Computed values

[r2SCAN+rVV10] Sc₃AlO (Pm3̄m), (1 1 0)-oriented surface: E_surf = 1.83 J/m2
[r²SCAN] In₅Si (Cmmm), (1 1 1)-oriented surface (remark: perhaps lowered by a distortion): E_surf = 0.25 J/m2
[r²SCAN] Zr₅Ge₃C (P6₃/mcm), (112̄0)-oriented surface: E_surf = 1.88 J/m2
[r2SCAN+rVV10] BaIrAl₃ (Imma), (1 0 1)-oriented surface: E_surf = 1.17 J/m2
[r2SCAN+U+rVV10] Li₄Ni₃Ti₅O₁₆ (P1), (1 0 1)-oriented surface (remark: may be polar): E_surf = 1.32 J/m2
[r2SCAN+rVV10] Ga₂SiTe (I4̄2d), (1 1 2)-oriented surface (remark: may be polar): E_surf = 0.91 J/m2
[r²SCAN] Mg2HfTa3N6 (P63/mcm), (11-20) surface: E_surf = 2.18 J/m2
[r2SCAN+rVV10] Hg₂In₂S (R3̄m), (101̄1)-oriented surface: E_surf = 0.52 J/m2
[r2SCAN+rVV10] Zr₃Zn₃N (Fd3̄m), (2 1 1)-oriented surface: E_surf = 2.14 J/m2
[r²SCAN] tetragonal pentamolybdenum trisilicide, (3 0 1)-oriented surface: E_surf = 2.64 J/m2
[PBEsol] InGe₂Sb (I4̄2d), (1 1 6)-oriented surface: E_surf = 0.56 J/m2
[r2SCAN+rVV10] HgCd₃Se₄ (P4̄3m), (1 1 0)-oriented surface: E_surf = 0.43 J/m2
[r²SCAN] Cu₁₅AgAl₄ (P4/mmm), (0 0 1)-oriented surface: E_surf = 1.37 J/m2
[r²SCAN] Tl2HgSnTe4 (I-42m), (321) surface: E_surf = 0.24 J/m2
[r²SCAN] beta′-AgZn (Pm3̄m), (2 1 1)-oriented surface: E_surf = 1.01 J/m2
[r²SCAN] FeCoB (Fmmm), (0 2 1)-oriented surface: E_surf = 2.83 J/m2